We ran PBEsol on ordered Ta0.5Nb0.5P (space group Pmm2) (under uniaxial strain of -2% in the [010] direction) and found that its lattice constant a is 3.339 Å, its unit-cell edge length b is 3.249 Å, its lattice parameter c is 11.35 Å, its ρ is 9.056 g/cm³, its average nearest-neighbor distance ⟨d_NN⟩ is 2.508 Å and its shortest Nb–neighbor distance in the first coordination shell is 2.504 Å.